Simulation summary

| formula | space group | method | result |
|---|---|---|---|
| CH5ClNO3PZn | P21/c, monoclinic | r²SCAN+rVV10 shifted to the HSE06 gap | direct absorption edge (α = 1 μm⁻¹) 6.92 eV; theoretical absorption threshold measured from the band-gap energy 0.27 eV; direct absorption edge (α = 10 μm⁻¹) 7.28 eV; direct absorption coefficient at 589 nm 0.00 per μm; ideal solar cell efficiency for a 0.5 μm thick absorber with direct absorption only 0.0 % |
| Y2Sc3S4 | P-3m1, trigonal | DFT-r2SCAN | stiffness coefficient c11 158 GPa; stiffness coefficient c12 40.2 GPa; stiffness coefficient c13 69.6 GPa; stiffness coefficient c33 145 GPa; stiffness coefficient c44 58.8 GPa; stiffness coefficient c14 26.0 GPa |